With r²SCAN shifted to the HSE06 gap, we obtain for YBi2PuO8 (No. 12) a n (λ = 589 nm, E at 43° to a) of 2.42, a refractive index at 41° from [001] at a wavelength of 589 nm of 2.63 and a real part of the refractive index for E ∥ b at 589 nm of 2.93.
With r2SCAN, we obtain for FrAm2Ta3O10 (No. 123) an electronic DOS at the Fermi energy of 0.23 per eV per atom.